Within detailed balance with unit sticking on r²SCAN+rVV10//rev-vdW-DF2, HBr on the (111) surface of molybdenum (remark: the same calculation in rev-vdW-DF2 missed its lab check on binding energies) is found to have a log10 of the rate constant for desorption in s⁻¹ at 200 °C of 9.5, a log10 of the rate constant for desorption in s⁻¹ at 300 °C of 10.3 and a log10 of the rate constant for desorption in s⁻¹ at 400 °C of 10.9.